Calculated properties

Compound, Symmetry, System, Theory, Result
3R-MoSe2, "R3m, No. 160", -1.2% isotropic strain within the (0001) plane, r2SCAN+D3(BJ), lattice strain perpendicular to the (0001) planes 0.725 %
MgPt2In, "I4/mmm, No. 139", +1.5% isotropic strain within the (001) plane, DFT (PBEsol), density of states within about 0.2 eV of the Fermi energy 0.332 states/eV per atom; Fermi-surface average of v_F 7.935 10⁵ m/s; ΔE vs. the undeformed cell 4.639 meV per atom; avg. in-plane stress (+ = tension) 2.743 GPa